First-principles data

We ran SG4 on IrPTe (#198) and found that its electron band mass is 0.60 m_e.
When CdHg₂SeTe₂ (#44) is calculated with HISS+SOC (remark: doubtful: the gap is so narrow that the bands may be inverted), the electron band mass is 0.03 m_e.
We ran r²SCAN on Sc2Ge2Se5 (Cm) (remark: doubtful) and found that its electron band mass is 0.95 m_e.
We ran PBEsol on Cs3K3Te2SSe3 (R3) and found that its electron band mass is 0.37 m_e.